First-principles data

monoclinic Cs7Au4F (space group #12)
functional: r2SCAN
ΔEf: -0.7 eV per atom

tetragonal TlAmMo2O8 (space group #126)
functional: r2SCAN
ΔEf: -2.3 eV per atom

orthorhombic LaRuGa4 (space group #51)
functional: r2SCAN
ΔEf: -0.6 eV per atom

rhombohedral TaNbAuC (space group #160)
functional: r2SCAN
ΔEf: -0.5 eV per atom

tetragonal AuTl2 (space group #140)
functional: r2SCAN
ΔEf: 0.0 eV per atom

monoclinic Co3PdSb8 (space group #10)
functional: r2SCAN
ΔEf: -0.2 eV per atom

rock-salt HoTe (space group #225)
functional: r2SCAN+rVV10
ΔEf: -1.5 eV per atom

Ba8P3NCl4 (space group R-3m)
functional: r2SCAN+rVV10
ΔEf: -1.9 eV per atom

tetragonal Rh2TaAl (space group #139)
functional: r2SCAN
ΔEf: -0.8 eV per atom

tetragonal V3Mo2Au (space group #123)
functional: r2SCAN
ΔEf: -0.1 eV per atom

monoclinic RhF4 (space group #14)
functional: r2SCAN+rVV10
ΔEf: -1.6 eV per atom

hexagonal SrPd3Tl2 (space group #191)
functional: r2SCAN
ΔEf: -0.5 eV per atom

triclinic Rb2U3O8(SeO3)2 (space group #2)
functional: r2SCAN
ΔEf: -2.5 eV per atom

trigonal K3TmNb2O8 (space group #164)
functional: r2SCAN
ΔEf: -2.9 eV per atom

tetragonal Cs2YbBr4 (space group #139)
functional: r2SCAN+rVV10
ΔEf: -2.1 eV per atom

monoclinic Zn3Al2 (space group #11)
functional: r2SCAN
ΔEf: 0.0 eV per atom

monoclinic CuCrTe4 (space group #12)
functional: r2SCAN+rVV10
ΔEf: -0.2 eV per atom

HfNiPdIn (space group F-43m)
functional: r2SCAN
ΔEf: -0.6 eV per atom

hexagonal Ce3CuSiS7 (space group #173)
functional: r2SCAN
ΔEf: -1.8 eV per atom

NbCrGa (space group Amm2)
functional: r2SCAN
ΔEf: -0.2 eV per atom

cubic ZrCo4Ga (space group #216)
functional: r2SCAN
ΔEf: -0.2 eV per atom

V2Rh3Ir3 (space group Amm2)
functional: r2SCAN
ΔEf: -0.5 eV per atom

BaSr2PbBr8 (space group Pmmm)
functional: r2SCAN+rVV10
ΔEf: -2.1 eV per atom

Dy4NiGa12 (space group Im-3m)
functional: r2SCAN
ΔEf: -0.6 eV per atom